AlIn3Ga6P10 (P1) was studied in r²SCAN+D3(BJ) (remark: doubtful: it includes the strain energy of another functional's geometry), where its alloy formation enthalpy from the Imm2 parent compounds In2Ga3P5 and Al2Ga3P5 equals 0.275 meV atom⁻¹.